Calculated properties

r2SCAN+rVV10 predicts that one HCl molecule on free-standing monolayer h-BN with a ten-atom, two-ring pore whose 8 edge atoms are each terminated by one H (the relaxed defect's two sides differ, and one is called the upper, at the transition state for passing through) has a widening of the opening (mean in-plane move of the nearest H atoms away from the guest) of 0.13 Å and a widening of the opening (mean in-plane move of the nearest N atoms away from the guest) of 0.08 Å.